Ga adatom on a free-standing h-BN monolayer with a 21.8° 5-7 grain boundary with N-N bonds
functional: HSE06+rVV10 on r2SCAN+rVV10 geometries
remark: not checked against measurements
permeation barrier through the sheet from the upper side, relative to the adsorption site where the atom lands: 2.74 eV
bottom-to-top penetration barrier (E_b) from the as-landed adsorbed state: 2.75 eV

wurtzite AlN, Be_Al–Li_Al, charge -1, spin 1, about C1 symmetry, nucleus: Al with 4 N at 1.87 to 1.91 Å, 4.58 Å from the atom with the most spin
functional: DD-PBE0 on HSE06 geometries
remark: the isotropic part lacks core polarization
isotropic hyperfine parameter a for ²⁷Al: -12.9 MHz
²⁷Al dipolar hyperfine coupling b (A_∥ = a_iso + 2b): 0.49 MHz

the gas-phase abstraction Ta(CH3O)5 + OH → Ta(CH3O)4(HCHO) + H2O
functional: ωB97X-D3(BJ)
S(products) − S(reactants) at 298 K and 1 bar: 12.7 J/(mol K)
zero-point vibrational energy contribution to the heat of reaction: -4.6 kJ/mol

Ni2Al3 (P-3m1), free-standing 0.4 nm thick (11-20) film, 2 atomic layers, 300 K, current along [0001]
functional: PBEsol on rescaled r2SCAN geometries
remark: not checked against measurements
ballistic conductance per unit width: 5.86 G₀/nm
Sharvin conductance per unit area: 1.13 ×10¹⁵ S/m²
Sharvin conductance per unit area relative to the bulk value: 2.45
conductivity normalised by its bulk value at the same constant τ: 1.74

OH/H-terminated Si0.5Ge0.5(100) (OH on Si and H on Ge of each dimer, alternating sides along the row), F atom (in C5H2F6O2; bonded to C; one of 6 alike) of reacted hexafluoroacetylacetone (enol) (inserted into a surface Ge-Si bond), coverage 0.82 per nm²
functional: r2SCAN ΔSCF on r2SCAN+rVV10 geometries
remark: its lab check passed, but had no case like this; one random arrangement of the alloy; other products may be lower
F 1s binding energy (referenced to the vacuum level of the adsorbate-free surface, calibrated to one measured line): 692.41 eV

monolayer of MoS2, then modified (S replaced by 2 O: 2.9 per nm²), recoil ejection of SO2 from the surface, kick along the outward normal to the group SO2 as a whole with ligands that it shared with its neighbours, which has 1 S-O and 1 O-Mo bonds to the surface and whose S lies 0.87 Å below the highest atom, 1.40 nm² cell at 0 K, one trajectory after a recoil of 2.577 eV
functional: r2SCAN molecular dynamics
remark: may be off, as the trajectory didn't conserve energy well
maximum restoring force on SO2: 1.88 eV/Å
upward displacement of the SO2 at maximum restoring force: 0.590 Å
outgoing polar angle θ_out of SO2 at the point of escape: 48 deg
in-plane centre-of-mass kinetic energy of the SO2 group as it comes free: 0.44 eV
internal kinetic energy E_kin,int of SO2 on clearing the surface: 0.35 eV
instantaneous kinetic energy of the substrate atoms as the SO2 breaks clear: 0.96 eV

Cl on O's site in amorphous In-Zn oxide (In:Zn = 1:5), at an O site originally bonded to Zn at 1.94 Å, Zn at 1.94 Å, Zn at 2.03 Å, Zn at 2.14 Å
functional: DD-PBE0
remark: a learned potential made the glass; not checked against measurements; one site in one model; one of its charges may have a lower form; includes a lasting rearrangement of the glass
(1+/1−) CTL below the CBM: -1.07 eV

tantalum nitride (Ta2N) (P-3m1, #164)
functional: RPBE on rescaled r2SCAN geometries
remark: not checked against measurements
ballistic conductance per cross-sectional area of the bulk crystal for [1-100] transport at 300 K: 0.682 ×10¹⁵ S/m²

cubic Y2O3, F_O–H_i, charge 0, C1 symmetry, local vibrational mode: the highest of 3
functional: r²SCAN
proportion of the vibrational mode's kinetic energy localised on the hydrogen of the defect: 0.98
angle between ⟨111⟩ and the displacement of the defect H atom: 11 deg

As replacing the dangling-bond Si (backed by two Si and one O) near Al2O3 on Si(001), 0.6 Å into the Si from interface 2, the lower (001) face of Si against Al2O3
functional: HSE
remark: one site in one model; this method missed its lab check
isotropic 75As hyperfine splitting constant of the atom bearing the most spin density, in the -1 charge state: 1.3 MHz

4H-SiC (P63mc), Cl on C's site next to P on Si's site, 4H polytype, charge +1, Cs symmetry, local vibrational mode: the 2nd highest of 3, mostly of atoms other than the defect's P, in a phonon gap
functional: r²SCAN
greater of the fractional contributions to the mode kinetic energy from the 2 C neighbours 1.81 Å away from the P of the defect: 0.50
lower of the kinetic energy distribution (KED) fractions for the 2 carbon atoms 1.81 Å from the defect's phosphorus: 0.14
fraction of the mode's kinetic energy on a Si atom 2.47 Å from the defect's P atom: 0.10
proportion of the vibrational mode's kinetic energy localised on the phosphorus of the defect: 0.04
fraction of the mode's kinetic energy on a Si atom 2.46 Å from the defect's P atom: 0.02

the reaction Cu(CH3CH(CH2)CH3)* + H* → Cu* + CH3CH(CH3)CH3* on Al/Cu-terminated η2-CuAl(001) (axes b < c < a)
functional: harmonic transition-state theory on RPBE//rev-vdW-DF2
remark: a lower minimum lies just before the saddle
common logarithm of the rate constant of the forward reaction in s⁻¹ per site, at 200 °C and unit coverages: 2.9
common logarithm of the rate constant of the forward reaction in s⁻¹ per site, at 300 °C and unit coverages: 4.7
common logarithm of the rate constant of the forward reaction in s⁻¹ per site, at 400 °C and unit coverages: 6.0

otherwise H-passivated (110) surface of Si, band of the bend of SiH bonded to three Si (4 modes per cell) beside the reacting site before the step PH3(g) → PH2* + H* (at two bonded surface atoms (bare Si and bare Si)), 1.3 nm² cell
functional: rev-vdW-DF2
remark: not checked against measurements
absolute IR intensity A per cell (E-field perpendicular to the surface): 2.3 km/mol

amorphous Ga-Zn oxide (Ga:Zn = 5:1), O atom (neighbours Ga at 1.84 Å (which has 4 O), Ga at 1.93 Å (5 O), Zn at 1.97 Å (4 O)), defect-free, quenched sample 4, 1 eV broadening, energy scale calibrated to ZnO's measured peak
functional: LAK with a full core hole on r2SCAN geometries
remark: not checked against measurements; a learned potential made the glass
O K-edge XAS peak cross-section (1st of 5 peaks): 1.12 Mb
O K-edge XANES peak height (absolute cross section, 2nd of 5 peaks): 1.09 Mb
maximum cross-section of the 3rd of 5 peaks in the O K-edge absorption spectrum: 0.89 Mb
oxygen K-edge X-ray absorption cross section at peak 4 of 5: 0.52 Mb
oxygen K-edge X-ray absorption cross section at peak 5 of 5: 0.39 Mb

alpha-quartz SiO2 (P3_221, #154), Hf_Si–Na_i, net spin 0 μB at charge +1 and 1 μB at charge 0
functional: DD-r2SCAN + one-dimensional multiphonon theory with HSE06 coupling
remark: one charge is never the lowest (negative U); from an extrapolated curve; near or past the s-wave limit, so it only shows fast capture; such values missed their lab check badly, and real capture can be far faster
electron capture cross section by direct multiphonon emission at 300 K for the defect in charge state +1: 8.2e-12 cm²

hafnium zirconium oxide (HfZrO4) (Pc, #7), Rh_Hf defect, net spin 1 μB at charge -4 and 0 μB at charge -5, in a metastable form at charge -4
functional: DD-r2SCAN
remark: it has rearranged away from the named sites; one charge is never the lowest (negative U)
(4−/5−) CTL above the VBM: 5.06 eV
(4−/5−) CTL below the CBM: 1.27 eV

rutile TiO2 (P42/mnm), Co on Ti's site, charge -2, spin 3/2, about D2h symmetry, nucleus: O with 2 Ti at 1.86 to 1.87 Å and 1 Co at 2.08 Å, 2.08 Å from the atom with the most spin, mean of 4 alike
functional: r2SCAN on HSE06 geometries
remark: in a test radical the isotropic part was over 25% off the all-electron value
Fermi contact hyperfine coupling a_iso of ¹⁷O: -13.3 MHz
¹⁷O anisotropic hfi parameter (A∥ − a)/2: -2.44 MHz

an extra Ag atom in amorphous Ru50Ti50, relaxed from the largest voids, mean over sites
functional: r²SCAN
remark: this method missed its lab check; a learned potential made the glass; a lower path may be missing; the glass settled further at some sites; other atoms move most in some hops; single hops understate the barrier to diffusion
lowest barrier for a single hop: 1.22 eV

Ir interstitial in a-Ta2O5, Fermi level at mid-gap
functional: r2SCAN+rVV10 on r2SCAN geometries
remark: not checked against measurements; a learned potential made the glass
energetically favoured charge state: 3 e

OH/H-terminated Ge(100)-(2×1) (one of each per dimer, all OH on the same side of the dimer row), Ru atom (in HO4Ru; bonded to 4 O) of reacted RuO4 (turned into HO4Ru (with H from the slab, on Ge)), coverage 0.78 per nm²
functional: r2SCAN on r2SCAN+rVV10 geometries
remark: other products may be lower; less sure, as electrons probably drifted into a level that the hole pulls down
Bader charge on Ru in the core-hole state, including the charge of the hole: 1.27 e
ΔN_Bader of the adsorbate (core-hole state minus ground state, overestimates charge transfer): 0.51

magnesium oxide (MgO) (Fm-3m, #225), Na_Mg–H_i, charge 0, Cs symmetry, atom: the defect's H, with 1 O, 1 Na and 2 Mg as neighbours
functional: r²SCAN
H···O distance to the nearest acceptor that the O–H bond points toward: 2.27 Å
O···O distance to the nearest acceptor that the O–H bond points toward: 3.04 Å
∠O–H···O (nearest acceptor faced by O–H): 136 deg

gas-phase formation of RhH3 and HCl from RhH2Cl and H2 by protonolysis
functional: ωB97X-D3(BJ)
interatomic distance R(Rh-H) of the newly created bond in the first product: 1.51 Å
Mayer's bond order for the new rhodium-hydrogen bond in the first-listed product: 0.96
net atomic charge of Rh in the first product by Hirshfeld partitioning: 0.23 e
new H–Cl bond length in the second product: 1.28 Å
Mayer bond order of the new H-Cl bond in the second product: 0.99

single Zr atom on unsupported 1H-phase MoSe2 monolayer with one Mo atom removed, where it lands
functional: r2SCAN+rVV10
QTAIM charge of Zr: 1.68 e
μ_Zr (Hirshfeld): 0.07 μ_B
total spin magnetic moment: 2 μ_B
shortest Zr-Se distance: 2.44 Å

thermal ALD, film: RhAl, starting surface: RhAl(110), mixed Al/Rh termination, pulse sequence: Rh(CH2CHCH2)3, AlI3, H2, doses: 10 Pa for 2 s then 100 Pa for 10 s then 100 Pa for 10 s, with 5 s purges
functional: a mean-field microkinetic model on r2SCAN+rVV10//rev-vdW-DF2 (worse than guessing on published processes)
remark: this model missed its lab check; the model has no sink for the precursor's carbon, so any that stays limits growth; self-limited growth, off the film's composition; not yet steady
net Rh atom uptake per ALD cycle at 100 °C: 0.16 atoms/nm²